r²SCAN+D3(BJ) gives a neutral missing Ga atom ($\mathrm{v_{Ga}}$) (site 1 of 3) in rhombohedral Ga$_7$P$_6$As (R3) (28 atoms per supercell) (remark: doubtful: the moment doesn't fit the electron count, so bands are partly filled on this k-mesh) a calculated maximum bandgap in the neighbourhood of the Fermi energy of 1.397 eV and a calculated HOMO-LUMO gap of 0.000 eV.